Compound; Symmetry; System; Functional; Calculated Eg [eV]; observed
C15 TaV2; Fd-3m, #227; +0.75% uniaxial strain along [001]; DFT-PBE; 0.00; unstrained TaV2 (C-15, Fd-3m): band gap = 0 eV (a metal, no gap)
hexagonal BrN2ScV2; P-6m2, #187; +1.5% uniaxial strain along [1-100]; DFT-PBEsol; 0.00; -
trigonal C2Cs2Pt; P-3m1, #164; -1.5% biaxial strain in the (10-10) plane; DFT-r2SCAN; 1.17; -
spinel calcium chromite; -; no spin; DFT-r2SCAN; 0.00; -
wurtzite Si0.5Ge0.5; -; -; DFT-HSE06; 0.99; Si0.5Ge0.5 (alloy, amorphous): optical gap = 1.43 eV (film, hydrogenated a-Si,Ge:H, about 50 at.% Ge, magnetron sputtered, Tauc plot)
orthorhombic HfO8SiZr2; Pmm2, #25; -; HSEsol; 3.02; -
orthorhombic antimony sulfobromide; Pnma, #62; +1.2% biaxial strain in the (100) plane; PBE0@PBE; 2.90; unstrained SbSBr (Pnma): optical gap = 2.22 eV (optical absorption)
monoclinic PtS4Sn; P2/m, #10; -; DFT (LDA); 0.89; -